DFT results

ZnCuS₂O₈ (C2/m), (001)-plane biaxial strain: +2.25%, cell clamped out of plane / DFT-PBEsol / mean density of states in a window of roughly ±0.4 eV centred on EF 0.196 states/eV per atom / spin polarization P close to the Fermi level -63.82 % / maximum spin magnetic moment on a single atom 0.630 μB / strain energy per atom 6.468 meV per atom / ⟨σ∥⟩ (tension positive) 3.924 GPa
Ca2ZrPbO6 (P21/c) / DFT-HSE06 / computed bandgap energy 3.8 eV
S (P21/c), at 1.5 GPa / GW (G0W0 from r2SCAN) / computed lowest direct bandgap 3.697 eV
PtSn₂VS₈ (P2/m) / vdW-DF-cx / mean density of states in a window of roughly ±0.4 eV centred on EF 0.301 states/eV per atom / spin polarization P close to the Fermi level 57.16 % / maximum spin magnetic moment on a single atom 1.221 μB